| compound | case | functional | remark | adsorption energy E_ads (negative = exothermic) [eV] |
|---|---|---|---|---|
| BCl3 on amorphous SiO2 carrying OSiMe3 and OH at 2.1 and 2.1 per nm², respectively | non-dissociative adsorption, θ = 0.69 nm⁻² | r2SCAN+rVV10 | not checked against measurements; distant slab atoms move, so it may depend on the cell's size; one small patch, and a learned potential made the glass; the surface is metastable, as it has a lower form; at best metastable, as a reacted form is lower in r2SCAN+rVV10 | -0.72 |